DFT results

HSE06 at r²SCAN's lattice predicts that the Hf_Si-Al_Si complex in alpha-quartz SiO2 (charge 0, C1 symmetry, local vibrational mode: the only one, mostly of atoms other than the defect's Al, in a phonon gap) (remark: its lab check passed, but had no case like this) has a harmonic wavenumber of 1043 cm-1.